Task: estimate the PBEsol result for Mo₃Am₂Si₄ (No. 14).
Answer: f → unoccupied band transition energy within Hubbard-I 2.5 eV

Task: estimate the r²SCAN result for Cu₄KS₄ (No. 44).
Answer: formation energy per atom -0.5 eV/atom

Task: estimate the r²SCAN+rVV10 result for InSeCl (No. 164).
Answer: formation energy per atom -1.0 eV/atom

Task: estimate the PBEsol result for KAu₃C₄N₄ (No. 166).
Answer: calculated smallest direct band-gap energy Eg,dir 2.17 eV